Computed values

crystal  space group  method  result
RhMoV6  Cmmm  r2SCAN  average QTAIM charge of V 0.44 e; average QTAIM charge of Mo -0.84 e; average QTAIM charge of Rh -1.78 e
CuCaNa2Br5  Cmc21  r²SCAN+rVV10  Cu NQCC (absolute value) 10.4 MHz; highest pure quadrupole resonance frequency of copper 5.49 MHz